Calculations on a surface Ga atom (bonded to 3 N; 0.5 Å below the surface's top heavy atom; one of 3 alike) of GaN(0001), with H on three in four of the top Ga atoms with r²SCAN ΔSCF on r²SCAN+rVV10 geometries (remark: its lab check passed, but had no case like this; the slab has an unscreened polarization field) yield a final-state contribution to the Ga 2p3/2 core-level shift relative to the substrate peak of 0.05 eV.